Crystal & Symmetry & Case & Method & Remark & Result \\
\hline
Ti2CuGe & P4/mmm & on the lattice of Ti2CuSn & r2SCAN & - & density of states within about 0.2 eV of the Fermi level 0.948 states/eV per atom; mean Fermi velocity 2.980 10⁵ m/s \\
orthorhombic intermetallic ZnSn5 & Cmmm, #65 & - & LDA & doubtful: it relaxed to a cell whose proportions differ from the given one's by over 8% & density of states within about 0.2 eV of the Fermi level 0.483 states/eV per atom \\
cubic zirconium gallium antimonide (Zr6GaSb) & Pm-3, #200 & on the lattice of Ta6GaSb & HSE06 & - & density of states within about 0.2 eV of the Fermi level 0.940 states/eV per atom \\
orthorhombic tantalum molybdenum arsenide (TaMoAs2) & Imm2, #44 & +1% biaxial strain in the (100) plane & LDA & - & density of states within about 0.2 eV of the Fermi level 0.368 states/eV per atom; mean Fermi velocity 4.641 10⁵ m/s; energy relative to the unstrained cell 3.100 meV/atom; mean in-plane stress, positive in tension 3.074 GPa \\
monoclinic C2 Nb3 Si2 V1 & Pm, #6 & - & HSEsol+SOC & - & density of states within about 0.2 eV of the Fermi level 0.369 states/eV per atom \\
tetragonal intermetallic CaNiGa6 & P4/mmm, #123 & on the lattice of CaAuGa6 & HSE06 & - & density of states within about 0.2 eV of the Fermi level 0.298 states/eV per atom \\
monoclinic O1 Se2 V1 Y1 & C2/m, #12 & at 2.5 GPa & r2SCAN+D3(BJ) & - & density of states within about 0.2 eV of the Fermi level 0.101 states/eV per atom; spin polarisation near the Fermi level 80.82 %; largest spin moment on one atom 1.907 μB \\
trigonal Mo1 S3 Te1 V1 & P3m1, #156 & - & optB88-vdW & - & density of states within about 0.2 eV of the Fermi level 0.275 states/eV per atom; spin polarisation near the Fermi level -51.28 %; largest spin moment on one atom 0.701 μB \\
4H hexagonal metallic silver & - & +2% biaxial strain in the (0001) plane, other dimensions held & optB88-vdW & - & density of states within about 0.2 eV of the Fermi level 0.279 states/eV per atom; mean Fermi velocity 13.84 10⁵ m/s; mean in-plane stress, positive in tension 4.481 GPa \\
trigonal intermetallic SrMgCu2Zn2 & P-3m1, #164 & - & HISS & - & density of states within about 0.2 eV of the Fermi level 0.389 states/eV per atom \\
tetragonal intermetallic WRuCo2 & I-4m2, #119 & - & PBEsol+SOC & - & density of states within about 0.2 eV of the Fermi level 1.111 states/eV per atom; largest spin moment on one atom 0.978 μB; largest orbital moment on one atom, in size 0.080 μB \\
orthorhombic Bi4 Sb1 Y5 & Immm, #71 & - & SCAN & - & density of states within about 0.2 eV of the Fermi level 0.134 states/eV per atom \\
orthorhombic magnesium zirconium nitride (MgZr3N) & Pmmm, #47 & -2.4% biaxial strain in the (100) plane & PBEsol & - & density of states within about 0.2 eV of the Fermi level 0.531 states/eV per atom; energy relative to the unstrained cell 17.16 meV/atom; mean in-plane stress, positive in tension -6.506 GPa \\
CoNiCuAl2 & P3m1 & +1.5% shear strain between [0001] and [1-100] & r2SCAN-L & - & density of states within about 0.2 eV of the Fermi level 0.572 states/eV per atom; energy relative to the unstrained cell 0.450 meV/atom; shear stress 0.706 GPa \\
tetragonal K2 Ni1 O2 Sr2 Te2 & I4/mmm, #139 & - & r2SCAN+rVV10 & not the ground state & density of states within about 0.2 eV of the Fermi level 0.062 states/eV per atom; spin polarisation near the Fermi level -56.87 %; largest spin moment on one atom 1.648 μB \\
hexagonal B2 Nb4 Sn1 Te1 & P-6m2, #187 & +2.4% uniaxial strain along [11-20] & HSE06 & - & density of states within about 0.2 eV of the Fermi level 0.331 states/eV per atom; energy relative to the unstrained cell 5.834 meV/atom; uniaxial stress, positive in tension 4.535 GPa \\
HfZrNiSi3 & Amm2 & - & PBEsol & - & density of states within about 0.2 eV of the Fermi level 0.594 states/eV per atom; shear modulus (Hill average) 63.98 GPa; Young's modulus (Hill average) 165.4 GPa; Poisson's ratio (Hill average) 0.293; longitudinal speed of sound in a polycrystal 5.503 km/s; transverse speed of sound in a polycrystal 2.979 km/s \\
cubic intermetallic Li2PdGa & F-43m, #216 & - & r2SCAN & - & density of states within about 0.2 eV of the Fermi level 0.343 states/eV per atom; mean Fermi velocity 9.079 10⁵ m/s; Drude plasma energy (mean over directions) 7.587 eV; resistivity times mean free path, ρλ (mean over directions) 8.296 10⁻¹⁶ Ω m² \\
tetragonal intermetallic Nb2VMn3 & P4/mmm, #123 & +3% biaxial strain in the (110) plane & WC+SOC & - & density of states within about 0.2 eV of the Fermi level 0.419 states/eV per atom \\
trigonal As1 Au1 P1 & P3m1, #156 & - & r2SCAN+SOC & - & density of states within about 0.2 eV of the Fermi level 0.378 states/eV per atom \\
orthorhombic titanium gallium germanide (Ti2GaGe3) & Amm2, #38 & +2.4% biaxial strain in the (001) plane & mBEEF & - & density of states within about 0.2 eV of the Fermi level 0.349 states/eV per atom; mean in-plane stress, positive in tension 6.908 GPa \\
tetragonal indium monobismuthide & P4/nmm, #129 & +1.5% shear strain between [100] and [001] & PBEsol & - & density of states within about 0.2 eV of the Fermi level 0.272 states/eV per atom; mean Fermi velocity 6.581 10⁵ m/s; energy relative to the unstrained cell 0.649 meV/atom; shear stress 0.465 GPa \\
TiP-type molybdenum monocarbide & - & at 8 GPa & PBEsol & - & density of states within about 0.2 eV of the Fermi level 0.340 states/eV per atom \\
orthorhombic lead beryllium sulfide (Pb2BeS3) & Immm, #71 & - & HSE06 & - & density of states within about 0.2 eV of the Fermi level 0.048 states/eV per atom \\